Simulation summary

Formula & Space group & Case & measured & Theory & Remark & Result \\
\hline
Si2CGe & Pmn21 & (100) surface, 6.9 Å film & - & GGA-PBE & - & electron affinity 4.4 eV \\
tetragonal In2GaAs3(100) surface & I-4m2, tetragonal & 6.3 Å film & - & GGA-PBEsol & - & electron affinity 4.7 eV \\
tetragonal MoCrAl(110) surface & I4mm, tetragonal & 8.7 Å film & - & GGA-PBE & doubtful & work function 4.9 eV \\
tetragonal NbWO4 & P-42_1m, tetragonal & - & - & GGA-PBE & doubtful: it includes the strain energy of another functional's geometry & formation energy -2.2 eV per atom \\
wurtzite magnesium telluride(11-20) surface & - & 9.1 Å film & - & LDA & doubtful: it includes the strain energy of another functional's geometry & surface energy 0.4 J/m² \\
hexagonal MnVC2(11-20) surface & P-6m2, hexagonal & 5.4 Å film & - & GGA-PBEsol & doubtful & mean distance to the nearest neighbour 1.908 Å; distance between the film's outermost nuclei 3.980 Å; shortest distance between two atoms 1.836 Å \\
orthorhombic TiWO5 & Pmn2_1, orthorhombic & - & - & r²SCAN & - & volume 13 Å³ per atom \\
hexagonal BN (boron nitride) & P-6m2, hexagonal & ultrathin sheet, 1 layer & BN (cubic, F-43m): electron affinity -0.3 eV & r²SCAN & - & electron affinity 0.8 eV \\